[HSE06 on r²SCAN geometries] amorphous InGaZnO_x (In/Ga/Zn molar ratio 3/1/2), Ga atom (bonded to 5 O; 3.14 Å from the defect) at an O vacancy (charge 0; the missing O was bonded to 2 In and 1 Ga; nearest metals In at 1.7 Å, In at 2.3 Å, Ga at 2.4 Å, Ga at 3.1 Å and Zn at 3.5 Å) (remark: such values missed their lab check; a learned potential made the glass; it may ionize in a larger cell): quadrupole coupling C_Q of ⁷¹Ga = -19.7 MHz
[CCSD(T)//ωB97X-D3(BJ)] gaseous Ga(OMe)3, name: trimethoxogallium (remark: not checked against measurements): vertical ionization energy = 10.33 eV, adiabatic ionization energy (the cation is rearranged) = 8.96 eV, adiabatic electron affinity = 0.67 eV, anion vertical detachment energy = 1.91 eV
[r²SCAN with semicore states] amorphous ternary oxide containing indium and zinc in a mole ratio of 1 to 3, O atom (bonded to 2 In and 2 Zn at 1.90 to 2.22 Å), melt-quench model no. 1, without defects (remark: such values missed their lab check; a learned potential made the glass): quadrupole coupling C_Q of ¹⁷O = 1.22 MHz
[DFT-PBEsol] orthorhombic Au3KSn3 (#59), relaxed using the r2SCAN functional, a the shortest axis and c the longest: product ρλ of resistivity and mean free path (constant mean free path, along a) = 18.3 ×10⁻¹⁶ Ω m², product ρλ of resistivity and mean free path (constant mean free path, along b) = 27.1 ×10⁻¹⁶ Ω m², product ρλ of resistivity and mean free path (constant mean free path, along c) = 18.5 ×10⁻¹⁶ Ω m², product ρλ of resistivity and mean free path (constant mean free path, from the conductivity's mean over directions) = 20.6 ×10⁻¹⁶ Ω m²
[transition-state theory on optB88-vdW//r²SCAN+rVV10 (no better than guessing on published processes)] (2×1)-reconstructed Si(100) with each dimer atom capped by a single H compared with amorphous SiO2 bearing 4.1 OH/nm², initial uptake of methylsilane with no inhibitor, precursor partial pressure 10 Pa (remark: r2SCAN+rVV10 missed its lab check on sticking probabilities; first steps on ideal surfaces, not a film's selectivity; one patch of a glass that a learned potential made; the slab has a lower form; this approach missed its lab check on selectivity): log10 of the uptake rate on H-terminated Si over that on SiO2 (400 °C) = -5.9, log10 of the uptake rate on H-terminated Si over that on SiO2 (500 °C) = -4.9
[optB88-vdW//rev-vdW-DF2] surface-bound NH3 on the mixed Al/Ir-terminated (110) plane of IrAl, 1.02 nm² surface supercell (remark: not checked against measurements; at best metastable in rev-vdW-DF2): mean adsorption energy per adsorbate (negative if bound) (7.8 per nm²) = -0.39 eV
[DFT-HSE06] F_O defect in a-In-Zn-O (In/Zn = 1/1), EF = EC, relative to ½F2 and ½O2, O site with In neighbors at 2.08, 2.09, 2.26 and 2.33 Å in the pristine host (remark: a learned potential made the glass; not checked against measurements; one site in one model): formation energy (charge +1) = -1.63 eV
[r²SCAN+rVV10] Ga-substituted Al0.75Sc0.25N in the zinc blende structure, with a Ga cation site fraction of 25%, no applied stress, one SQS realization with cell contents Al24Sc12Ga12N48: volume per cation site = 23.10 Å³
[optB88-vdW//rev-vdW-DF2] dissociation of adsorbed SiH3I into adsorbed SiH2I and H on the Si/Ti-terminated Ti5Si3(0001) surface (remark: not checked against measurements; the program warned about an electronic state; an adsorbate has partly split): reaction energy (each species adsorbed separately) = -1.06 eV
[r²SCAN with semicore states] amorphous InGaZnO_x (In/Ga/Zn molar ratio 1/3/2), Ga atom (bonded to 4 O at 1.82 to 1.86 Å) (the lower in coupling of 2 such), melt-quench model no. 4, without defects (remark: such values missed their lab check; a learned potential made the glass): quadrupole coupling C_Q of ⁷¹Ga = 9.1 MHz
[binary-encounter-Bethe (BEB) theory on Hartree-Fock orbitals with an ωB97M-V threshold] gaseous InMe(NEt2), name: (diethylamido)(methyl)indium (remark: not checked against measurements): total electron-impact ionization cross section at 50 eV = 19.1 Å², total electron-impact ionization cross section at 70 eV = 20.3 Å², total electron-impact ionization cross section at 100 eV = 19.8 Å², total electron-impact ionization cross section at 200 eV = 15.8 Å², total electron-impact ionization cross section at 500 eV = 9.43 Å², total electron-impact ionization cross section at 1000 eV = 5.76 Å²
[LAK on r²SCAN geometries] amorphous ternary oxide containing indium and gallium in a mole ratio of 1 to 1, O atom (bonded to 4 In; 2.68 Å from the defect) at interstitial H (charge -1; as H on metal; nearest metals Ga at 1.6 Å, In at 1.8 Å, Ga at 3.3 Å, In at 3.3 Å and In at 3.5 Å) (remark: such values missed their lab check; a learned potential made the glass; usually not the lowest form at this charge; includes a lasting rearrangement of the glass): quadrupole coupling C_Q of ¹⁷O = -1.97 MHz
[HSE06 on r²SCAN geometries] amorphous InGaZnO_x (In/Ga/Zn molar ratio 10/1/1), In atom (bonded to 4 O and 1 H; to 5 O without the defect; 1.95 Å from the defect) at an O vacancy holding two H (charge 0; as two H on metals; the missing O was bonded to 3 In; nearest metals In at 1.7 Å, In at 2.3 Å, In at 2.3 Å, In at 3.1 Å and In at 3.6 Å) (remark: such values missed their lab check, which had only other elements; a learned potential made the glass): quadrupole coupling C_Q of ¹¹⁵In = 262 MHz
[r²SCAN+rVV10//rev-vdW-DF2] the reaction Al(dmap)Cl* → AlCl* + dmap* on Al-terminated θ-CuAl2(001), dmap: 1-dimethylamino-2-propoxide (remark: this method puts whole depositions too far uphill): reaction energy (each species adsorbed separately) = 0.36 eV
[r²SCAN+rVV10] zero-bias MIM junction of FE HfO2(001) (Pca2_1) with Pt(111) on both sides, sharp-interface monodomain model, 8 cation planes, fcc Pt strained to the film's in-plane cell, cubic fluorite reference for P (remark: not checked against measurements; the electrode is strained by up to 6.2%; an electrode reconstructed): out-of-plane zero-field polarization of the structure in the film's middle (counted from cubic fluorite) = 59.1 μC/cm², electric displacement field in the film's middle = 59.7 μC/cm², out-of-plane strain in the film's middle (relative to the bulk at the same in-plane lattice) = -0.3 %
[HSE06 ΔSCF] Al2O3 film on the GaN(0001) substrate, Al atom (bonded to 5 O at 1.78 to 2.00 Å; 3.6 Å into the amorphous Al2O3 from the interface at the N face (000-1) of GaN) in a stack (remark: atoms' shifts narrowly missed their lab check; one small model of the interface; the glass has partly ordered; the frozen core made Al's shifts 12% off in test molecules): core-level Al 2p binding-energy shift (relative to the mean line inside the amorphous Al2O3) = -0.23 eV
[LAK ΔSCF on r²SCAN geometries] a-InGaZnO4 obtained at a quenching rate of 3 K ps⁻¹, O atom (neighbours Ga at 1.93 Å (which has 4 O), Ga at 1.98 Å (5 O), Zn at 2.06 Å (4 O), In at 2.33 Å (6 O); 2.44 Å from the defect) at an O vacancy (charge 0; the missing O was bonded to 1 In, 1 Ga and 2 Zn; nearest metals Zn at 1.4 Å, Zn at 1.7 Å, In at 2.3 Å, Ga at 2.7 Å and Ga at 3.1 Å) (remark: not checked against measurements; a learned potential made the glass; includes a lasting rearrangement of the glass): core-level O 1s binding-energy shift (relative to its element's mean in the defect-free film) = 0.54 eV
[DFT-HSE06] diamond cubic Si (Fd-3m), Ga on Si's site next to In on Si's site, charge -1, spin 1/2, about C3v symmetry, nucleus: Si with 3 Si at 2.34 to 2.35 Å and 1 Ga at 2.37 Å, 2.37 Å from the atom with the most spin, mean of 3 alike: net spin on the atom (in its Voronoi cell) = 0.026 electrons, net p spin on the atom (in its PAW sphere) = 0.005 electrons, net d spin on the atom (in its PAW sphere) = 0.003 electrons
[PBE0-D3(BJ)] gaseous MoF3(OH)2: shortest Mo-F distance (centre to ligand) = 1.812 Å, longest Mo-F distance (centre to ligand) = 1.901 Å, Mo-O distance (centre to ligand) = 1.848 Å, intrinsic atomic orbital charge on the central Mo = 2.02 e, Bader charge on the central Mo = 2.78 e
[r²SCAN+rVV10//rev-vdW-DF2] dissociation of adsorbed Al(C2H5)2Cl into adsorbed Al(C2H5)2 and Cl on the Al/Co-terminated CoAl(110) surface (remark: the same calculation in rev-vdW-DF2 missed its lab check; the slab's lower magnetic state isn't used): activation barrier from the adsorbed reactant = 0.06 eV, energy of the transition state relative to the gas-phase reactant = -1.93 eV
[ωB97M-V//r²SCAN+rVV10 with a CCSD(T) cluster correction] low-cristobalite SiO2(101) with 4.9 single silanol groups per square nanometre, reaction O-SiMe3* + SiH2Cl2 → O-SiH2Cl* + SiMe3Cl (inhibitor's displacement; following O-H* + SiMe3(NMe2) → O-SiMe3* + HNMe2; the grafted Si is bonded to one O of the surface), surface cell area 1.63 nm² (remark: not checked against measurements): adsorption energy before reaction (negative if bound) = -0.47 eV
[PBE0-D3(BJ)//ωB97X-D3(BJ)] the gas-phase silylation SiH3N(CH3)2 + SiH4 → CH3N(CH3)SiH2SiH3 + H2 (remark: not checked against measurements): activation enthalpy at 298 K (from separated reactants, singlet path) = 197.6 kJ/mol
[HSE06//r²SCAN+rVV10] Si0.5Ge0.5(100)-(2×1), with one H on each dimer atom, after replacing 4.9 H per nm² by Br, removal of one surface atom as SiBr(g), surface unit cell of 1.23 nm² (remark: not checked against measurements; an upper bound; one random arrangement of the alloy): removal energy (at the easiest site found, with any ligands taken from the surface) = 5.38 eV
[DFT-r2SCAN] Sb substituting for Si at the metastable form of the coincidence interface of Si-terminated NiSi2(111) with O-terminated α-quartz SiO2(0001), area per solute 0.88 nm², supercell with 7:4 surface cells, rotation angle 19.1°, in-plane strains in SiO2 of 2.4% and 2.4% (remark: this method missed its lab check; an idealized interface, with no sites tried inside the SiO2; the partner has distorted; the clean interface may be only metastable; the fracture surfaces are metastable; the conductor would break within itself first; the bare oxygen-rich face may have a lower form): Rice-Wang change in the work of separation per solute atom (negative if embrittling) (solute on the NiSi2 fracture surface) = -0.64 eV, change in the work of separation per area (solute on the NiSi2 fracture surface) = -0.12 J/m²